When Zn on Sn's site in free-standing monolayer 1T-SnSe2 is calculated with r²SCAN+rVV10 (remark: depends on the cell's size; the same atoms are lower as another defect; such values missed their lab check), the (+/0) thermodynamic transition level above the valence band edge is 0.57 eV, the (+/0) thermodynamic transition level below the conduction band edge is 0.53 eV and the position of the +1/0 defect transition level relative to E_vac is -5.77 eV.

When the Cl-vacancy pair (Cl_{O}–V_{O}) in monoclinic ZrO2 in P2_1/c (lowest-energy structure taken separately for each charge) is calculated with r2SCAN meta-GGA (remark: its two charges lie on unlike sites or axes; not checked against measurements), the (2+/+) thermodynamic transition level above the valence band edge is 3.47 eV, the d(ET − EV)/dp, +2/+1 level is 67 meV/GPa and the pressure derivative of the (+2/+1) level depth below the conduction-band minimum is -66 meV/GPa.

When a N interstitial (N_{i}) in zinc indium gallium oxide ZnInGaO4 in R3m is calculated with G0W0@r²SCAN + r²SCAN relaxation energies (remark: a lower state may be missing; an unsure finite-size correction; a charge may not be stable; the host's gap may be too narrow; not converged with the cell's size; not checked against measurements), the (3+/2+) thermodynamic transition level above the valence band edge is 1.09 eV.

We ran DD-RSH-CAM on a Ta interstitial (Ta_{i}) in cubic ZnSe (remark: a lower state may be missing; spin-orbit coupling matters here, and is left out; less sure for a partly filled d or f shell; this method missed its lab check) and found that its (3+/2+) thermodynamic transition level above the valence band edge is 0.61 eV, its (3+/2+) thermodynamic transition level below the conduction band edge is 2.48 eV, its (2+/+) thermodynamic transition level above the valence band edge is 2.46 eV and its (2+/+) thermodynamic transition level below the conduction band edge is 0.63 eV.

We ran r2SCAN meta-GGA on Cu on Si's site in α-quartz SiO2 in P3221 (in its lowest form at each charge) (remark: not checked against measurements) and found that its (-/2-) thermodynamic transition level above the valence band edge is 4.05 eV, its d(ET − EV)/dp, -1/-2 level is 25 meV/GPa and its pressure derivative of the (-1/-2) level depth below the conduction-band minimum is 68 meV/GPa.

When titanium interstitial embedded in the layer of an unsupported 2H-MoTe2 monolayer is calculated with dielectric-dependent range-separated hybrid r²SCAN (remark: the defect holds the carrier little better than the perfect sheet does; such values missed their lab check), the (-/2-) thermodynamic transition level above the valence band edge is 1.99 eV, the (-/2-) thermodynamic transition level below the conduction band edge is -0.09 eV and the position of the -1/-2 defect transition level relative to E_vac is -3.41 eV.

When the Al-vacancy pair (Al_{Hf}–V_{O}) in monoclinic HfO2 in P2_1/c (lowest-energy structure taken separately for each charge) is calculated with DD-r²SCAN (remark: not checked against measurements), the (+/0) thermodynamic transition level above the valence band edge is 4.70 eV, the d(ET − EV)/dp, +1/0 level is 8 meV/GPa and the pressure derivative of the (+1/0) level depth below the conduction-band minimum is 0 meV/GPa.

When Sb atom occupying the N lattice site of a freestanding h-BN single layer is calculated with dielectric-dependent range-separated hybrid r²SCAN (remark: such values missed their lab check), the (+/0) thermodynamic transition level above the valence band edge is 1.19 eV, the position of the +1/0 defect transition level relative to E_vac is -6.65 eV, the (0/-) thermodynamic transition level above the valence band edge is 6.78 eV and the position of the 0/-1 defect transition level relative to E_vac is -1.07 eV.

We ran DD-PBE0 on r²SCAN geometries on one excess Ba atom in organosilicate low-k dielectric (SiCOH) with 1/4 of bridges as CH2 (average of the lowest-energy sites of the cells) (remark: not checked against measurements; the glass is a bond-switching model) and found that its (2+/0) thermodynamic transition level above the valence band edge is 5.35 eV.

We ran DD-RSH-CAM on a Co interstitial (Co_{i}) in anatase (TiO2) (remark: a lower state may be missing; less sure for a partly filled d or f shell; this method missed its lab check) and found that its (4+/3+) thermodynamic transition level above the valence band edge is 1.16 eV, its (4+/3+) thermodynamic transition level below the conduction band edge is 3.50 eV, its (3+/2+) thermodynamic transition level above the valence band edge is 2.36 eV, its (3+/2+) thermodynamic transition level below the conduction band edge is 2.30 eV, its (2+/+) thermodynamic transition level above the valence band edge is 4.31 eV and its (2+/+) thermodynamic transition level below the conduction band edge is 0.35 eV.

We ran DD-RSH-CAM on W incorporated on the Ca sublattice (W_{Ca}) in α-CaF2 (remark: spin-orbit coupling matters here, and is left out; less sure for a partly filled d or f shell; the host's gap may be too wide) and found that its (3+/2+) thermodynamic transition level above the valence band edge is 5.79 eV, its (3+/2+) thermodynamic transition level below the conduction band edge is 7.55 eV, its (2+/+) thermodynamic transition level above the valence band edge is 8.36 eV, its (2+/+) thermodynamic transition level below the conduction band edge is 4.99 eV, its (+/0) thermodynamic transition level above the valence band edge is 10.90 eV and its (+/0) thermodynamic transition level below the conduction band edge is 2.44 eV.

When the Sb–vacancy pair (E center) (Sb_{Si}–V_{Si}) in diamond cubic Si (total spin moment of 1 μB in the 0 charge state and 0 μB in the -1 charge state, with a metastable structure in the 0 charge state) is calculated with HSE06 hybrid DFT (remark: the spin is unsure; may be a broken-symmetry spin state; it has rearranged away from the named sites), the (0/-) thermodynamic transition level above the valence band edge is 0.74 eV and the (0/-) thermodynamic transition level below the conduction band edge is 0.40 eV.

When Ru incorporated on the Ti sublattice (Ru_{Ti}) in tetragonal TiBaO3 is calculated with G0W0@r²SCAN + r²SCAN relaxation energies (remark: the perfect host is probably unstable at 0 K; less sure for a partly filled d or f shell; a charge may not be stable; the host's gap is unsure; a doubtful quasiparticle; not converged with the cell's size; not checked against measurements), the (4+/3+) thermodynamic transition level above the valence band edge is 0.36 eV.

We ran r²SCAN with HSE06 band edges on B incorporated on the O sublattice (B_{O}) in A-type La2O3 (at the 1a Wyckoff position with 6 La + 6 O neighbours, average distance 2.94 Å) (remark: r2SCAN misplaces the host's 4f levels; a charge may not be stable; the host's gap may be too narrow) and found that its (+/0) thermodynamic transition level above the valence band edge is 3.68 eV, its (+/0) thermodynamic transition level below the conduction band edge is 1.60 eV, its (0/-) thermodynamic transition level above the valence band edge is 3.75 eV and its (0/-) thermodynamic transition level below the conduction band edge is 1.54 eV.

We ran r²SCAN with HSE06 band edges + a polaron self-interaction correction on In incorporated on the Zr sublattice (In_{Zr}) in ordered Hf0.5Zr0.5O2 in Cmmm (remark: the host's gap may be too narrow; this method missed its lab check) and found that its (0/-) thermodynamic transition level above the valence band edge is 0.63 eV and its (0/-) thermodynamic transition level below the conduction band edge is 4.67 eV.

We ran dielectric-dependent range-separated hybrid r²SCAN on a monolayer of SnO in vacuum with two neighboring oxygen atoms missing from the same plane (remark: such values missed their lab check) and found that its (-/2-) thermodynamic transition level above the valence band edge is 4.18 eV, its (-/2-) thermodynamic transition level below the conduction band edge is 1.44 eV and its position of the -1/-2 defect transition level relative to E_vac is -2.88 eV.